r2SCAN gives LiNbO3 (R3c) (LiNbO3-type structure, in uniaxial strain normal to (11-20), lateral lattice held) a longitudinal modulus (at small strain) of 210 GPa.
r2SCAN gives W (Im-3m) (in uniaxial strain normal to (111), lateral lattice held) a longitudinal modulus (at small strain) of 534 GPa.
r2SCAN gives Si3N4 (P63/m) (isostructural with β-Si3N4, uniaxial deformation normal to the (10-10) plane, Poisson contraction not allowed) a longitudinal modulus (at small strain) of 441 GPa.